Simulation summary

Task: estimate the r2SCAN+rVV10 result for AgVP2S6 (P2/c).
Answer: nearest neighbours (P–S) 1.97 Å, nearest neighbours (V–S) 2.42 Å and nearest neighbours (Ag–S) 2.69 Å

Q: What does r2SCAN give for the (10$\bar{1}$2) face of SrZn$_{2}$P$_{2}$ (P$\bar{3}$m1) (terminated by P over Zn)?
A: The outer atoms move out from slab middle (P) is -0.03 Å.

Task: estimate the r2SCAN result for the (110) face of L21 Cu$_{2}$MnAl (terminated by Cu$_{2}$MnAl over Cu$_{2}$MnAl).
Answer: outer atoms move out from slab middle (Cu) -0.06 Å, outer atoms move out from slab middle (Mn) 0.11 Å and outer atoms move out from slab middle (Al) -0.01 Å

Task: estimate the CCSD(T) embedded in RPA+ result for vanadium diffusing interstitially in SiO$_{2}$ (silicon dioxide) (α-quartz, q=+2, unpaired electrons: 3) (remark: this method missed its lab check).
Answer: migration barrier (along [0 0 1]) 0.44 eV

Q: What does r2SCAN give for a KZn(HPO₄)(H₂PO₄)·H₂O(110) slab (P1̄) (terminated by H (out of HO), with H (out of HO), O (out of HO), K, O (out of HO) and H₂PO beneath)?
A: The outer atoms move out from slab middle (H) is 0.03 Å.

Task: estimate the r2SCAN result for the (11$\bar{2}$3) face of Ti$_{3}$N (R$\bar{3}$c) (terminated by half a layer of N over 2 Ti).
Answer: surface energy 2.23 J/m²

Task: estimate the r2SCAN result for Pt3Al (I4/mcm).
Answer: volume 14.8 Å³ per atom

Q: What does HSE06 give for the (101) face of BaMoO$_{4}$ (barium molybdate(VI)) (I4$_{1}$/amd) (terminated by O over Mo, O and 2 O, from the bulk band edges)?
A: The ionization energy is 9.77 eV.

Task: estimate the r2SCAN with HSE06 band edges result for an interstitial H atom (H$_{i}$) in wolframite indium orthotantalate (P2/c) (Δμ at the growth limit of lowest defect ΔH$_{f}$).
Answer: formation energy with Fermi level in mid gap 0.31 eV

Q: What does r2SCAN give for the (110) face of MgTiIrAl (F$\bar{4}$3m) (terminated by MgTiIrAl over MgTiIrAl, from the bulk band edges)?
A: The ionization energy is 4.24 eV.

Q: What does HSE06 give for a N-for-O substitution (NO) in CaH$_{2}$P$_{2}$O$_{7}$ (calcium dihydrogen diphosphate) (C2/c) (4e site (0, 0.53, 0.25))?
A: The transition level above valence band (+3/+2) is 0.71 eV, the transition level below conduction band (+3/+2) is 6.99 eV, the transition level above valence band (0/-1) is 2.66 eV and the transition level below conduction band (0/-1) is 5.04 eV.

Task: estimate the r2SCAN result for the (101) face of ordered CaPt$_{2}$Ga$_{1.5}$Al$_{0.5}$ (P$\bar{4}$m2) (terminated by half a layer of Ca over PtAl).
Answer: work function 3.28 eV

Q: What does r2SCAN with HSE06 band edges give for an interstitial Ag atom (Ag$_{i}$) in B1 magnesia?
A: The zero phonon line (electron capture at charge +2) is 5.39 eV, the relaxation energy (electron capture at charge +2) is 1.13 eV, the mean phonon energy (electron capture at charge +2) is 69 meV, the classical barrier to nonradiative capture (electron capture at charge +2) is 4.00 eV, the emission peak if radiative (electron capture at charge +2) is 4.26 eV and the emission width at 300 K (electron capture at charge +2) is 0.71 eV.

Q: What does HSE06 give for a vacancy–Hf defect pair (VLa–HfAl) in rhombohedral perovskite lanthanum aluminum oxide?
A: The binding energy (positive if they attract) (Hf_Al(+1) + v_La(-2) → Hf_Al–v_La(-1)) is 0.70 eV and the binding energy (positive if they attract) (Hf_Al(+1) + v_La(-3) → Hf_Al–v_La(-2)) is 0.78 eV.

As measured, MoO3 (orthorhombic, Pnma) has a cohesive energy of 2136 kJ/mol (atomization energy at 0 K). As measured, MoO3 (rhombic, Pnma) has a density of 4.7 g/cm³.
Task: estimate the r2SCAN+rVV10 result for MoO$_{3}$ (molybdic oxide) (Cmcm).
Answer: energy above hull 47 meV/atom, cohesive energy 5.68 eV/atom and density 4.87 g/cm³

Q: What does r2SCAN with HSE06 band edges give for a vacant Ca site (VCa) in CaB$_{12}$H$_{12}$ (calcium closo-dodecaborate) (C2/c) (remark: further charges may be stable)?
A: The transition level above valence band (0/-2) is 2.73 eV and the transition level below conduction band (0/-2) is 3.65 eV.